Relaxed structures from a DFT study of Ga on Si's site near the interface of Si3N4 on the polar faces of Al0.25Ga0.75N

They can include metastable forms and reference structures, such as a clean host or a free molecule. Learned potentials proposed many of the starting structures, and made any amorphous part.

A periodic cell (Al20Ga56H21N146Si49, net moment 1 μB), relaxed in HSE06:
292
Lattice="11.4786 0 0 -0.4415 11.4701 0 -0.3003 -0.2072 23.7841" pbc="T T T"
H 7.311 10.328 0.023
N 10.203 1.201 0.46
N 0.037 6.624 0.524
N 9.194 4.394 0.639
N 6.995 1.972 0.802
N 3.86 2.695 0.842
N 6.087 5.027 0.761
N 10.564 9.675 0.834
N 4.306 11.059 0.769
N 8.31 7.363 0.915
N 5.244 8.031 0.923
N 2.123 8.884 0.851
N 1.635 0.402 0.98
N 0.759 3.489 1.012
N 3.102 5.782 0.983
N 7.474 10.414 1.012
Ga 8.737 2.487 1.248
Ga 10.146 7.846 1.336
Al 9.253 10.957 1.33
Ga 6.534 0.266 1.424
Ga 3.367 0.883 1.442
Al 0.417 1.669 1.402
Ga 5.694 3.185 1.402
Ga 10.974 4.866 1.409
Ga 7.829 5.568 1.435
Ga 1.788 7.031 1.373
Al 0.843 10.175 1.436
Ga 2.59 4.066 1.491
Al 4.761 6.261 1.467
Ga 6.988 8.622 1.544
Ga 3.9 9.318 1.502
N 9.228 10.93 3.24
N 0.356 1.726 3.313
N 8.799 2.508 3.251
N 10.955 4.849 3.328
N 10.104 7.835 3.296
N 0.864 10.06 3.341
N 6.529 0.196 3.372
N 3.497 0.943 3.391
N 5.67 3.314 3.361
N 2.59 4.042 3.438
N 7.829 5.536 3.355
N 4.831 6.321 3.384
N 1.733 7.1 3.375
N 3.899 9.311 3.426
N 6.951 8.604 3.452
Ga 1.693 0.429 3.933
Ga 7.002 2.005 3.93
Al 3.044 5.819 3.929
Ga 10.549 9.638 3.938
Ga 10.096 1.23 3.959
Ga 3.912 2.741 4.001
Ga 0.804 3.51 3.962
Ga 9.205 4.28 3.958
Al 6.091 5.047 3.977
Ga -0.033 6.603 4.002
Ga 8.334 7.333 3.976
Al 5.218 8.071 4.018
Al 2.141 8.839 4.003
Ga 7.453 10.425 3.972
Ga 4.347 11.133 4.04
N 1.698 0.45 5.903
N 10.094 1.219 5.906
N 6.991 1.95 5.902
N 3.9 2.74 5.941
N 0.774 3.537 5.923
N 9.25 4.292 5.906
N 6.11 5.036 5.861
N 3.001 5.838 5.856
N 8.336 7.352 5.912
N 5.195 8.122 5.896
N 2.166 8.844 5.904
N 10.536 9.645 5.887
N 7.424 10.447 5.922
N -0.031 6.554 5.95
N 4.372 11.121 5.989
Al 6.55 0.206 6.534
Ga 8.761 2.492 6.519
Ga 5.672 3.251 6.536
Ga 2.57 4.043 6.52
Al 10.984 4.794 6.524
Ga 7.874 5.551 6.501
Ga 4.775 6.313 6.517
Al 1.724 7.087 6.496
Ga 10.113 7.867 6.536
Ga 6.977 8.637 6.505
Al 3.896 9.357 6.526
Ga 9.21 10.909 6.549
Ga 3.456 0.955 6.571
Ga 0.387 1.731 6.558
Ga 0.833 10.137 6.553
N 6.538 0.212 8.437
N 10.991 4.785 8.42
N 7.827 5.55 8.435
N 1.726 7.09 8.384
N 6.946 8.622 8.448
N 3.922 9.324 8.415
N 3.424 0.995 8.53
N 0.417 1.695 8.529
N 8.757 2.498 8.459
N 5.633 3.279 8.493
N 2.611 4.002 8.482
N 4.828 6.31 8.475
N 10.104 7.906 8.476
N 0.845 10.185 8.524
N 9.211 10.909 8.498
Ga 9.199 4.307 9.029
Ga -0.039 6.598 9.024
Ga 8.313 7.355 9.016
Al 5.223 8.085 9.028
Ga 10.088 1.231 9.109
Ga 6.98 1.994 9.093
Al 3.897 2.754 9.102
Ga 0.843 3.511 9.129
Al 6.106 5.028 9.052
Ga 3.021 5.809 9.088
Ga 2.154 8.852 9.11
Ga 7.426 10.404 9.086
Ga 4.311 11.128 9.065
Al 1.717 0.449 9.168
Ga 10.559 9.689 9.192
N 6.126 4.998 10.944
N -0.021 6.64 10.947
N 8.34 7.38 10.923
N 5.209 8.083 10.914
N 3.901 2.763 11.001
N 9.193 4.313 10.951
N 2.963 5.84 11.034
N 7.428 10.41 11.048
N 4.263 11.044 11.005
N 1.684 0.45 11.09
N 10.066 1.294 11.051
N 7.036 1.979 11.062
N 0.817 3.495 11.126
N 2.175 8.805 11.075
N 10.554 9.753 11.208
Ga 10.966 4.864 11.523
Ga 6.462 0.167 11.591
Al 0.351 1.707 11.644
Al 8.784 2.578 11.573
Ga 5.667 3.227 11.627
Ga 7.858 5.619 11.578
Ga 4.78 6.27 11.553
Ga 10.095 7.898 11.599
Ga 6.98 8.594 11.56
Al 3.924 9.262 11.598
Ga 3.473 0.964 11.703
Al 1.667 7.07 11.671
Ga 2.602 4.056 11.777
Ga 9.128 11.026 11.753
Ga 0.939 10.116 11.862
H 0.23 1.508 13.223
H 3.706 1.122 13.285
N 6.092 0.03 13.423
N 8.939 2.95 13.378
N 10.792 5.203 13.448
N 6.972 8.28 13.447
N 8.072 5.772 13.491
N 5.006 6.106 13.45
N 1.384 7.159 13.542
N 9.982 7.816 13.49
N 4.049 8.69 13.548
N 5.568 3.143 13.729
N 2.945 4.285 13.652
N 9.016 0.009 13.803
N 1.565 9.835 13.807
H 6.538 3.398 13.943
H -0.022 4.539 13.871
Si 9.148 4.57 13.922
H 4.256 9.623 13.939
Si 8.387 7.414 14.001
Si 5.481 7.617 14.034
Si -0.223 6.844 14.107
Si 4.545 4.656 14.21
H 0.448 2.656 14.292
Si 2.374 8.351 14.306
H 9.313 10.989 14.357
Si 5.607 1.36 14.452
Si 6.951 11.203 14.485
Si 8.838 1.732 14.56
N 0.552 3.394 14.997
N 7.261 1.398 15.146
Si 2.17 3.913 15.117
Si 0.894 10.612 15.101
N 1.526 0.814 15.365
N 10.67 10.666 15.524
N 9.199 4.323 15.588
N 3.365 2.753 15.7
N 5.681 7.667 15.744
N 8.456 7.865 15.706
N 4.658 0.487 15.765
N 10.099 1.847 15.755
N 6.582 10.194 15.785
N 4.693 4.845 15.94
N -0.394 6.799 15.859
Si 10.614 3.466 16.01
N 2.796 8.058 15.996
Si -0.094 0.823 16.121
Si 3.022 1.191 16.133
H 9.044 5.118 16.193
N 1.936 5.262 16.245
Si 7.026 8.604 16.279
Si 9.8 7.595 16.738
Si 4.363 7.942 16.733
N 1.276 10.035 16.739
Si 4.528 3.356 16.834
Si 5.264 10.882 16.776
H 6.419 2.076 16.934
Si 3.43 5.403 17.047
Si 0.481 5.759 16.997
Si -0.372 10.216 17.142
Si 2.502 9.175 17.433
N 4.233 9.588 17.364
N 11.06 4.221 17.452
N 5.684 2.379 17.577
H 6.8 6.07 17.667
N -0.149 0.334 17.85
N 2.58 1.366 17.773
N 10.289 8.932 17.778
N 9.395 6.442 17.929
N 4.048 6.714 17.932
N 6.824 0.14 18.035
N 7.075 8.788 17.993
N 3.487 4.015 18.052
H 2.038 0.624 18.186
N 0.585 6.75 18.435
H 8.695 2.156 18.597
Si 7.919 6.009 18.622
Si 7.352 10.382 18.729
Si 2.686 2.73 18.791
Si 10.037 3.908 18.874
Si 5.865 1.303 19.017
N 9.635 2.228 18.97
N 8.333 4.447 19.181
Si 10.554 6.519 19.223
N 2.093 8.859 19.168
Si 10.359 0.708 19.257
N 8.968 10.7 19.347
Si 6.489 8.132 19.542
Si 10.09 9.317 19.472
Si 4.253 6.29 19.65
N 4.981 -0.091 19.807
N 1.336 3.039 19.84
Si 1.587 7.284 19.777
N 3.879 2.256 19.92
N 10.91 4.97 19.918
N 5.394 4.913 20.012
N 2.556 5.888 20.096
N 7.482 6.865 20.076
N 4.883 7.931 20.096
N 6.412 2.505 20.232
N 9.877 7.792 20.153
N 6.639 9.747 20.163
N 2.149 0.317 20.339
Si 7.068 4.099 20.27
N -0.045 9.926 20.416
Si 1.712 10.069 20.411
Si 1.129 4.675 20.453
Si 4.893 3.365 20.613
Si 4.768 9.723 20.641
Si 3.787 0.713 20.658
Si 1.176 1.608 20.928
N 10.978 1.013 21.025
H -0.399 10.718 20.958
Si 8.675 7.375 21.297
H 0.128 8.265 21.323
N 0.673 7.409 21.377
N 3.125 9.88 21.514
Si 7.231 10.038 21.772
N 8.349 0.206 22.027
N 7.274 4.42 22.013
N 0.812 4.909 22.123
N 9.533 6.041 22.191
N 8.181 8.709 22.188
H 7.542 0.792 22.266
N 4.164 0.922 22.319
N 4.502 3.636 22.262
N 5.516 10.083 22.255
Si 9.761 1.172 22.394
N 1.819 2.196 22.377
N 9.862 2.977 22.384
H 5.337 6.163 22.412
Si -0.156 6.25 22.471
Si 8.853 4.489 22.669
Si 5.7 4.783 22.788
Si 4.058 10.799 22.802
Si 3.47 2.369 22.901
Ga 0.446 3.331 22.944
H 1.89 8.671 23.615
H 10.225 9.449 23.596
H 7.959 7.338 23.691
H 4.97 7.875 23.688

A periodic cell (Al20Ga56H21N146Si49, charge +1), relaxed in HSE06:
292
Lattice="11.4786 0 0 -0.4415 11.4701 0 -0.3003 -0.2072 23.7841" pbc="T T T"
H 7.271 10.345 0.02
N 10.187 1.207 0.468
N 0.029 6.634 0.526
N 9.161 4.425 0.683
N 6.984 1.991 0.808
N 3.842 2.711 0.833
N 6.068 5.041 0.761
N 2.114 8.901 0.84
N 10.553 9.687 0.823
N 4.297 11.075 0.767
N 8.291 7.38 0.918
N 5.228 8.045 0.916
N 1.63 0.433 1
N 0.73 3.5 0.976
N 3.076 5.793 1.001
N 7.458 10.428 1.006
Ga 8.741 2.508 1.231
Ga 10.126 7.858 1.329
Al 9.239 10.979 1.315
Ga 6.536 0.286 1.43
Ga 3.382 0.904 1.448
Al 0.367 1.699 1.393
Ga 5.687 3.203 1.404
Ga 10.943 4.868 1.41
Ga 7.822 5.582 1.444
Ga 1.751 7.058 1.38
Al 0.822 10.174 1.424
Ga 2.54 4.054 1.465
Al 4.765 6.275 1.462
Ga 6.977 8.639 1.544
Ga 3.891 9.332 1.5
N 9.216 10.936 3.234
N 0.349 1.732 3.307
N 8.787 2.517 3.253
N 10.946 4.855 3.331
N 10.094 7.844 3.291
N 0.855 10.078 3.325
N 6.518 0.207 3.374
N 3.484 0.953 3.389
N 5.655 3.324 3.362
N 2.575 4.058 3.418
N 7.811 5.551 3.368
N 4.808 6.329 3.374
N 1.725 7.11 3.369
N 3.888 9.323 3.422
N 6.937 8.614 3.451
Ga 1.681 0.442 3.941
Ga 6.995 2.016 3.929
Al 3.03 5.828 3.935
Ga 10.533 9.649 3.93
Ga 10.079 1.237 3.953
Ga 3.901 2.756 3.996
Ga 0.788 3.52 3.96
Ga 9.188 4.288 3.956
Al 6.079 5.056 3.979
Ga -0.049 6.609 4
Ga 8.322 7.343 3.977
Al 5.207 8.081 4.017
Al 2.133 8.854 4
Ga 7.444 10.434 3.971
Ga 4.341 11.142 4.041
N 1.692 0.454 5.904
N 10.088 1.224 5.903
N 6.981 1.957 5.903
N 3.888 2.746 5.936
N 0.769 3.54 5.921
N 9.242 4.298 5.907
N 6.098 5.043 5.863
N 2.991 5.842 5.856
N -0.037 6.56 5.948
N 8.329 7.359 5.913
N 5.185 8.126 5.895
N 2.157 8.849 5.899
N 10.53 9.65 5.881
N 7.416 10.452 5.922
N 4.363 11.127 5.989
Al 6.543 0.211 6.532
Ga 8.754 2.497 6.516
Ga 5.664 3.256 6.535
Ga 2.56 4.047 6.524
Al 10.975 4.799 6.521
Ga 7.867 5.557 6.499
Ga 4.767 6.318 6.52
Al 1.715 7.092 6.497
Ga 10.106 7.872 6.534
Ga 6.97 8.641 6.504
Al 3.889 9.361 6.525
Ga 9.204 10.913 6.545
Ga 3.449 0.96 6.571
Ga 0.378 1.734 6.558
Ga 0.825 10.14 6.553
N 6.533 0.211 8.437
N 10.988 4.785 8.42
N 7.822 5.55 8.435
N 1.723 7.09 8.387
N 6.941 8.621 8.449
N 3.919 9.324 8.416
N 3.421 0.995 8.532
N 0.413 1.696 8.53
N 8.754 2.497 8.458
N 5.627 3.279 8.495
N 2.607 4.002 8.487
N 4.821 6.31 8.48
N 10.101 7.906 8.476
N 0.842 10.184 8.524
N 9.208 10.909 8.496
Ga 9.194 4.306 9.026
Al 6.104 5.029 9.05
Ga -0.044 6.598 9.023
Ga 8.309 7.355 9.014
Al 5.22 8.085 9.027
Ga 10.085 1.231 9.107
Ga 6.979 1.993 9.088
Al 3.894 2.752 9.101
Ga 0.838 3.51 9.127
Ga 3.017 5.808 9.089
Ga 2.151 8.852 9.108
Ga 7.424 10.403 9.081
Ga 4.308 11.128 9.064
Al 1.713 0.448 9.167
Ga 10.555 9.687 9.188
N 6.127 4.995 10.947
N -0.02 6.635 10.949
N 8.34 7.374 10.924
N 5.21 8.077 10.918
N 3.901 2.757 11.008
N 9.193 4.308 10.952
N 2.964 5.831 11.046
N 7.431 10.404 11.046
N 4.264 11.04 11.007
N 1.684 0.446 11.093
N 10.068 1.29 11.052
N 7.037 1.974 11.062
N 0.819 3.492 11.131
N 2.176 8.798 11.078
N 10.555 9.747 11.208
Ga 10.964 4.86 11.521
Ga 6.467 0.159 11.585
Al 0.351 1.703 11.646
Al 8.786 2.574 11.573
Ga 5.672 3.222 11.615
Ga 7.862 5.614 11.577
Ga 4.784 6.266 11.55
Ga 10.095 7.893 11.597
Ga 6.983 8.591 11.559
Al 3.924 9.257 11.596
Ga 3.474 0.954 11.703
Al 1.665 7.065 11.67
Ga 9.132 11.02 11.746
Ga 2.604 4.045 11.765
Ga 0.938 10.109 11.855
H 0.237 1.521 13.229
H 3.709 1.117 13.288
N 6.11 0.018 13.423
N 8.941 2.942 13.382
N 6.976 8.272 13.448
N 10.79 5.194 13.45
N 8.07 5.762 13.498
N 5.003 6.097 13.456
N 9.987 7.803 13.492
N 1.395 7.135 13.551
N 4.054 8.679 13.552
N 5.581 3.132 13.746
N 2.97 4.255 13.678
N 9.033 -0.002 13.803
N 1.567 9.816 13.808
H 6.557 3.385 13.942
H -0.026 4.527 13.87
Si 9.149 4.56 13.928
H 4.259 9.613 13.941
Si 8.391 7.404 14.005
Si 5.487 7.615 14.038
Si -0.222 6.83 14.112
Si 4.582 4.644 14.224
H 0.456 2.662 14.306
Si 2.382 8.338 14.312
Si 5.643 1.347 14.447
H 9.332 10.977 14.352
Si 6.971 11.185 14.483
Si 8.856 1.718 14.559
N 0.552 3.401 15.013
N 7.28 1.382 15.15
Si 2.154 3.935 15.149
Si 0.901 10.599 15.101
N 1.541 0.804 15.367
N 10.68 10.657 15.525
N 9.203 4.318 15.598
N 3.341 2.78 15.74
N 5.691 7.656 15.747
N 8.463 7.852 15.712
N 4.672 0.503 15.761
N 10.111 1.84 15.761
N 6.592 10.183 15.787
N -0.389 6.787 15.864
Si 10.612 3.462 16.032
N 4.716 4.842 15.95
N 2.81 8.045 16.002
Si -0.088 0.811 16.126
Si 3.04 1.18 16.119
H 9.037 5.111 16.201
N 1.948 5.271 16.267
Si 7.037 8.593 16.287
Si 9.806 7.584 16.745
Si 4.378 7.943 16.738
N 1.286 10.022 16.736
Si 5.28 10.881 16.776
H 6.445 2.071 16.936
Si 4.566 3.363 16.85
Si 0.482 5.76 17.011
Si 3.447 5.412 17.058
Si -0.361 10.203 17.144
Si 2.514 9.169 17.434
N 4.242 9.592 17.356
N 11.069 4.219 17.473
N 5.709 2.374 17.579
H 6.822 6.046 17.687
N 2.595 1.357 17.768
N 10.3 8.919 17.78
N -0.123 0.322 17.853
N 9.412 6.435 17.947
N 4.071 6.715 17.942
N 6.835 0.134 18.035
N 7.082 8.779 18
H 1.93 0.675 18.107
N 3.511 4.01 18.056
N 0.6 6.757 18.438
H 8.738 2.144 18.538
Si 7.94 5.995 18.645
Si 7.366 10.375 18.731
Si 2.708 2.718 18.799
Si 10.06 3.891 18.914
Si 5.884 1.297 19.027
N 9.66 2.212 18.954
N 8.366 4.442 19.215
Si 10.575 6.518 19.236
N 2.119 8.849 19.167
Si 10.378 0.696 19.271
N 8.982 10.687 19.336
Si 10.102 9.31 19.475
Si 6.509 8.132 19.556
Si 4.281 6.291 19.663
N 5.003 -0.096 19.813
Si 1.606 7.279 19.778
N 3.913 2.246 19.904
N 1.369 3.031 19.854
N 10.965 4.975 19.922
N 5.416 4.909 20.01
N 2.578 5.88 20.1
N 7.505 6.867 20.09
N 4.902 7.929 20.11
N 6.429 2.497 20.24
N 9.888 7.785 20.166
N 6.654 9.748 20.171
N 2.165 0.31 20.313
Si 7.107 4.08 20.305
N -0.025 9.902 20.418
Si 1.726 10.06 20.4
Si 1.17 4.674 20.471
Si 3.796 0.706 20.648
Si 4.915 3.361 20.613
Si 4.793 9.726 20.649
Si 1.162 1.574 20.913
H -0.384 10.71 20.944
N 11.004 0.951 20.994
Si 8.693 7.361 21.33
H 0.152 8.263 21.328
N 0.682 7.396 21.375
N 3.135 9.886 21.515
Si 7.26 10.06 21.776
N 8.352 0.238 22
N 7.278 4.409 22.037
N 0.831 4.894 22.143
H 7.53 0.818 22.195
N 9.541 6.017 22.197
N 8.2 8.72 22.19
N 4.14 0.929 22.315
Si 9.742 1.27 22.346
N 9.847 3.003 22.281
N 4.493 3.637 22.256
N 5.53 10.1 22.259
N 1.777 2.193 22.378
H 5.327 6.159 22.403
Si -0.163 6.239 22.476
Si 8.887 4.403 22.685
Si 5.708 4.784 22.791
Si 4.068 10.809 22.803
Si 3.453 2.381 22.895
Ga 0.277 3.295 22.884
H 1.884 8.678 23.604
H 10.197 9.458 23.585
H 7.938 7.341 23.692
H 4.963 7.893 23.681
